{"formula": "TiSnSe4 (titanium tin selenide)", "sg": "No. 13", "case": "substitutional Te on the Se site (next to 2 Sn and 1 Ti), 6.25% Te substitution", "xc": "rVV10", "N(E) within ~0.4 eV of E_F [states/eV per atom]": 0.406}